HSE06 predicts that a C atom (bonded to 1 H at 1.08 Å and 3 Si at 1.86 to 1.87 Å; bonded to the added H; 0.8 Å into the 4H-SiC from the interface at the C face (000-1) of 4H-SiC) at interstitial H (charge 0; spin moment 1 μB; 0.3 Å into the amorphous SiO2 from the interface at the C face (000-1) of 4H-SiC) in a stack of SiO2 on polar 4H-SiC surfaces (remark: one small model of the interface) has a carbon partial atomic charge (IAO scheme, ground state) of -0.99 e.